Simulation summary

Task: estimate the PET-OMat-S (machine-learned potential) result for Ti2Mn3PdCd2 (space group Fmmm).
Answer: Hill-averaged shear modulus GH 38.76 GPa, Hill-averaged Young's modulus 103.2 GPa, maximum zone-centre vibrational frequency of the computational cell 237.4 cm⁻¹, isotropic Poisson ratio (VRH) 0.331, longitudinal acoustic velocity (polycrystalline average) 4.431 km/s and polycrystalline transverse sound velocity 2.228 km/s

Q: What does r²SCAN give for Ag2GeS2Te (space group Imm2)?
A: The calculated minimum vertical band gap is 0.404 eV.

Task: estimate the r²SCAN result for a neutral sulfur monovacancy (VS) (site 1 of 2) in Ca1 La5 S8 (space group I-4) (supercell size: 28 atoms).
Answer: DOS near EF (about ±0.4 eV) 0.529 states/eV per atom

Task: estimate the HSE result for Cu2 Lu1 O2 S1 Sc1 Se1 (space group Imm2) (remark: doubtful: it includes the strain energy of another functional's geometry).
Answer: energy relative to the composition-weighted average of LuScCu2O2Se2 and LuScCu2O2S2 in their P4mm forms 4.829 meV/atom

Task: estimate the r²SCAN result for a neutral silver monovacancy (VAg) (next to 9 Ag and 3 Au) in Ag7 Al1 Au3 (space group P3) (supercell size: 33 atoms).
Answer: mean radial displacement of the defect's first coordination shell (positive outward) -0.048 Å and maximum displacement of a host atom from its unrelaxed position 0.069 Å

Task: estimate the HSE result for a neutral oxygen monovacancy (VO) (4-fold site) in Bi2 Fe1 O6 Ti1 (space group R3) (30-atom cell, μi = μi(pure element)).
Answer: formation enthalpy 3.8 eV

Task: estimate the HSE result for Cd3 S4 Zn1 (space group Cc).
Answer: calculated largest energy gap near the Fermi level 2.276 eV and calculated energy gap between occupied and unoccupied states 2.276 eV

Q: What does HSE give for Ba1 F6 V1(11-20) surface (space group R-3m) (3.7 Å thick layer)?
A: The mean nearest-neighbor separation is 1.943 Å, the slab thickness between the outermost nuclei is 2.546 Å and the shortest interatomic contact is 1.826 Å.

Q: What does SCAN+rVV10 give for B4 Hf1 Ti1(100) surface (space group I-4m2) (6.4 Å thick layer)?
A: The WF is 4.7 eV.

Task: estimate the r²SCAN result for Al4 Co3 (space group R3m).
Answer: magnetic moment per atom 0.6 μ_B/atom

Q: What does rMS-RPBEl give for Pt4 V1(110) surface (space group I4/m) (8.7 Å thick layer)?
A: The WF is 4.9 eV.

Q: What does MS0 give for nitrogen replacing carbon (N_C) (next to 3 Ta and 3 V) in C2 Cr1 Ta1 V1 (space group R3m) (1 in every 14 substituted) (remark: doubtful: it includes the strain energy of another functional's geometry)?
A: The ΔE_sub is -0.9 eV.

Q: What does HSE give for a neutral fluorine monovacancy (VF) in Cr1 F6 Tl1 (space group R-3) (supercell size: 32 atoms) (remark: doubtful)?
A: The calculated largest energy gap near the Fermi level is 1.372 eV.

Q: What does PET-OMat-S (machine-learned potential) give for As1 Rh1 Zr1 (space group P-62m)?
A: The bulk elastic modulus is 171 GPa.

Q: What does GGA-PBEsol give for the (010) surface of SrSiO3 (space group Pna21) (22.5 Å film)?
A: The ionization potential is 5.6 eV.

Task: estimate the r²SCAN result for Co1 Ge2 Hf2(100) surface (space group P4/mbm) (12.4 Å thick layer).
Answer: WF 3.8 eV